Simulation summary

| Crystal | Space group | Theory | Result |
|---|---|---|---|
| orthorhombic RbGd$_{2}$AgS$_{4}$ | Cmcm, orthorhombic | r2SCAN+rVV10 | effective electron mass in the a direction 0.45 mₑ; electron effective mass along b 1.4 mₑ; electron effective mass m$_{e}$* along the c direction 11 mₑ |
| orthorhombic TlCaBr$_{3}$ | Cmcm, orthorhombic | r2SCAN+rVV10 | effective electron mass in the a direction 0.43 mₑ; electron effective mass along b 0.51 mₑ; electron effective mass m$_{e}$* along the c direction 0.62 mₑ |
| tetragonal Na$_{2}$BaNp$_{2}$O$_{7}$ | I4/mmm, tetragonal | r2SCAN meta-GGA | electron eff. mass (ab plane) 4.0 mₑ |
| C4H11N2O6P | P21 | r2SCAN+rVV10 | electron effective mass along b 1.9 mₑ; electron effective mass at 5° from the normal to the ab plane 12 mₑ |
| triclinic C$_{13}$H$_{12}$ClNO$_{3}$S | P$\bar{1}$, triclinic | r2SCAN+rVV10 | electron effective mass at 8° from [011] 10 mₑ; electron effective mass at 15° from [01$\bar{1}$] 12 mₑ |
| monoclinic C$_{16}$H$_{6}$S$_{6}$ | C2/c, monoclinic | r2SCAN+rVV10 | electron effective mass along b 4.7 mₑ; effective mass of conduction electrons along a direction inclined 9° to the reciprocal lattice vector a* 6.5 mₑ; electron m* at 9° relative to the c axis 37 mₑ |
| orthorhombic Ba$_{2}$TaN$_{3}$ | Cmce, orthorhombic | r2SCAN meta-GGA | effective electron mass in the a direction 0.58 mₑ; electron effective mass m$_{e}$* along the c direction 0.74 mₑ; electron effective mass along b 2.0 mₑ |
| monoclinic C$_{4}$H$_{5}$F$_{2}$NO$_{2}$ | P2$_{1}$/c, monoclinic | r2SCAN+rVV10 | electron effective mass along b 1.6 mₑ; conduction-band effective mass normal to the (001) plane 4.3 mₑ; effective electron mass in the a direction 35 mₑ |
| tetragonal KLi$_{2}$PSe$_{4}$ | I$\bar{4}$2m, tetragonal | r2SCAN+rVV10 | electron eff. mass (ab plane) 0.59 mₑ; electron effective mass m$_{e}$* along the c direction 0.48 mₑ |
| Zn(HSO4)2 | P21/c | r2SCAN meta-GGA | electron effective mass along b 0.50 mₑ; effective mass of conduction electrons along a direction inclined 2° to the reciprocal lattice vector a* 0.55 mₑ; electron m* at 2° relative to the c axis 0.66 mₑ |
| trigonal Cs$_{2}$TbHoS$_{4}$ | P$\bar{3}$m1, trigonal | r2SCAN+rVV10 | electron eff. mass (ab plane) 0.47 mₑ; electron effective mass m$_{e}$* along the c direction 0.56 mₑ |
| CsCdAlCl6 | P312 | r2SCAN+rVV10 | electron eff. mass (ab plane) 0.53 mₑ; electron effective mass m$_{e}$* along the c direction 0.64 mₑ |